Crystal, Case, Functional, Remark, Result
amorphous SiO₂ with a surface OH density of 4.1 nm⁻², "Cl atom (in Cl4Si2; bonded to Si; one of 4 alike) of the adsorbed product of the step O-H* + O-Si(SiCl3)Cl2* → (O)2Si(SiCl3)Cl* + HCl (earlier: Si2Cl6 binds at O-H and loses Cl as HCl; SiCl3 = trichlorosilyl), coverage 0.69 per nm²", PBEsol ΔSCF on r²SCAN+rVV10 geometries, "its lab check passed, but had no case like this; one small patch, and a learned potential made the glass; the surface is metastable, as it has a lower form; the product may have lower forms", Cl 2p3/2 XPS binding energy referred to the vacuum level of the surface before adsorption and calibrated to a single measured peak 205.67 eV
amorphous TiO2 with 4.1 OH per nm², "reaction O-H* + MoO2Cl2 → O-MoOCl2(OH)*, 1.46 nm² cell", ωB97M-V//r²SCAN+rVV10, r2SCAN+rVV10 missed its lab check on barriers; a lower path may exist; one patch of a glass that a learned potential made, activation barrier relative to the adsorbed state 1.53 eV; transition-state energy referenced to the reactants at infinite separation 0.21 eV